At the rev-vdW-DF2 level, orthorhombic boron monoselenide (BSe) (Fmm2, orthorhombic) shows an atomic volume of 16 Å³ per atom.
At the PBEsol level, cubic LuAgCuAl (F-43m, cubic) shows a formation energy from the elements of -0.3 eV per atom.
At the r2SCAN level, tetragonal germanium diselenide (GeSe2) (I-42d, tetragonal) (at 4 GPa) shows a directional harmonic mean hole mass ⟨1/mh*⟩⁻¹ of 0.360 m0.
At the r2SCAN level, tetragonal MoIrCo3Ni3 (P-4m2, tetragonal) (remark: doubtful) shows a shear modulus (VRH average) of 90.00 GPa, an E_VRH of 238.1 GPa, a stiffness matrix element C11 of 291.2 GPa, a stiffness matrix element C12 of 166.7 GPa, a stiffness matrix element C13 of 200.8 GPa and a stiffness matrix element C33 of 306.2 GPa.
According to AM05, cubic Ti3Sn (Pm-3m, cubic) (+3.38% [110]/[001] shear strain) has a density of states within about 0.2 eV of the Fermi energy of 1.504 states/eV per atom, a strain energy of 5.845 meV per atom and a tangential stress of 3.179 GPa.
At the r2SCAN+rVV10 level, Si3N (Cmmm) shows an atomic volume of 33 Å³ per atom.
According to PBEsol, monoclinic Cd4Cu2S5O (C2/m, monoclinic) (at 7.5 GPa) has a maximum first-shell bond length around sulfur of 2.249 angstrom and a relative change in volume ΔV/V0 of -7.893 %.
According to PBEsol, orthorhombic LaAg4In (Cmmm, orthorhombic) has a power reflection coefficient at 589 nm of 61.78 %, a real part of the complex refractive index at 589 nm of 1.654, an extinction coefficient κ (λ = 589 nm) of 3.204, a real part of the complex refractive index at 193 nm of 0.942 and an extinction coefficient κ (λ = 193 nm) of 1.725.
According to HSE06+D3(BJ), B5H9 (I4mm) has a calculated band gap of 6.6 eV.
At the PBEsol level, trigonal La6TiNbBi10 (P-31m, trigonal) (ε_biax = +0.5% in the (0001) plane) shows an atomic volume of 29 Å³ per atom.
At the rev-vdW-DF2 level, H2Ca2O3 (P-3m1) shows a calculated band gap of 3.8 eV.
At the r2SCAN+rVV10 level, Ta2WPtSe8 (P-6m2) shows a calculated band gap of 0.0 eV.